DFT results

Experimentally, Ge (Fd-3m) has a zone-centre LO phonon of 9.02 THz (diamond). vdW-DF2 gives germanium (remark: the same as without the splitting, since it has no polar mode) a highest phonon at Γ with LO-TO splitting of 239 cm⁻¹.

Experiment gives BAs (F-43m) a zone-centre LO phonon of 714 cm⁻¹ (zinc blende, Raman scattering). r2SCANh gives cubic BAs (F-43m) a highest phonon at Γ with LO-TO splitting of 713 cm⁻¹ and a LO phonon at Γ of 713 cm⁻¹.

In experiments on BN (F-43m), the zone-centre LO phonon is 162 meV (zinc blende, approximate, Raman spectroscopy). HSE06+D3 predicts that boron nitride (No. 216) has a highest phonon at Γ with LO-TO splitting of 1348 cm⁻¹ and a LO phonon at Γ of 1348 cm⁻¹.

PBE0 gives rutile magnesium difluoride a highest phonon at Γ with LO-TO splitting of 617 cm⁻¹.

In experiments on CuI (F-43m), the zone-centre LO phonon is 151 cm⁻¹ (zincblende, 40 K). r2SCAN+rVV10 predicts that γ-copper monoiodide (No. 216) has a highest phonon at Γ with LO-TO splitting of 151 cm⁻¹ and a LO phonon at Γ of 151 cm⁻¹.

DFT (LDA) predicts that tetragonal potassium acid fluoride has a highest phonon at Γ with LO-TO splitting of 1979 cm⁻¹.

PBE+D3 predicts that zincochromite (zinc chromite) has a highest phonon at Γ with LO-TO splitting of 662 cm⁻¹.

Experiment gives GaN (P63mc) a zone-centre LO phonon of 743 cm⁻¹ (wurtzite, E1). PBE+D3 gives wurtzite GaN (P63mc) a highest phonon at Γ with LO-TO splitting of 714 cm⁻¹.